CH₃C(O)CCHC(CCH)CH(CH)CH₂* → CH₃C(O)CCHC(CCH)CH(C)CH₂* + H* on Ru(101̄5)
functional: harmonic transition-state theory on optB88-vdW//rev-vdW-DF2
remark: the same calculation in rev-vdW-DF2 missed its lab check on barriers
log10(k1/s⁻¹), forward step, T = 200 °C: 10.1
log10(k1/s⁻¹), forward step, T = 300 °C: 10.7
log10(k1/s⁻¹), forward step, T = 400 °C: 11.1
log10 of the reverse rate constant in s⁻¹ at 300 °C, per site at unit coverages: 9.3

NH₃* → NH₂* + H* on Mo(110)
functional: harmonic transition-state theory on r²SCAN+rVV10//rev-vdW-DF2
remark: the same calculation in rev-vdW-DF2 missed its lab check on barriers
log10(k1/s⁻¹), forward step, T = 200 °C: 5.7
log10(k1/s⁻¹), forward step, T = 300 °C: 6.8
log10(k1/s⁻¹), forward step, T = 400 °C: 7.6
log10 of the reverse rate constant in s⁻¹ at 300 °C, per site at unit coverages: -1.3
log10 of the reaction probability per incident gas molecule at 300 °C: 0.0

surface reaction SiHN(C(CH₃)(NCH(CH₃)₂))(CH(CH₃)₂)(ads) → iPr-amd(ads) + SiH(ads) on the Ni/Si termination of NiSi(111), iPr-amd: N,N'-diisopropylacetamidinate
functional: harmonic transition-state theory on RPBE//rev-vdW-DF2
remark: the surface itself rearranges; the saddle has no imaginary mode on a rigid slab
log10(k1/s⁻¹), forward step, T = 200 °C: 5.3
log10(k1/s⁻¹), forward step, T = 300 °C: 6.5
log10(k1/s⁻¹), forward step, T = 400 °C: 7.4

dissociation of adsorbed CH₃C(CH₂)CH₃ into CH₃C(CH₂)CH₂* and H* on Si-terminated t-MoSi₂(112) (tetragonal)
functional: harmonic transition-state theory on RPBE//rev-vdW-DF2
log10(k1/s⁻¹), forward step, T = 200 °C: 9.5
log10(k1/s⁻¹), forward step, T = 300 °C: 10.3
log10(k1/s⁻¹), forward step, T = 400 °C: 10.8
log10 of the reverse rate constant in s⁻¹ at 300 °C, per site at unit coverages: 8.2
log10 of the reaction probability per incident gas molecule at 300 °C: -6.2